According to DFT-PBEsol, InGa3P3Sb(11-20) in #156 (4.0 Å slab) has an electron affinity of 3.8 eV.
According to WC, Y2CF2(11-20) in #164 (7.3 Å slab) has an electron affinity of 1.2 eV.
At the DFT (LDA) level, the (11-20) surface of KBiSSe in R3m (8.3 Å film) shows an electron affinity of 2.8 eV.
At the r²SCAN+D4 level, a (1 1 1) slab of K2Po (potassium polonide) in #225 (4.8 Å slab) shows an electron affinity of 1.4 eV.
According to DFT (LDA), a (100) surface slab of TlHBr2 (~7 Å thick, indexed on the ordered crystal's axes) has an electron affinity of 3.7 eV.
At the DFT-PBEsol level, YScCS(11-20) in #186 (8.9 Å slab) shows an electron affinity of 3.5 eV.
According to SCAN+rVV10, CdHg4Se4Te(1 0 0) in #119 (6.6 Å slab) has an electron affinity of 4.7 eV.
At the DFT (r2SCAN) level, a (11-20) slab of RbHS (rubidium hydrogen sulfide) in #160 (15.5 Å slab) shows an electron affinity of 1.3 eV.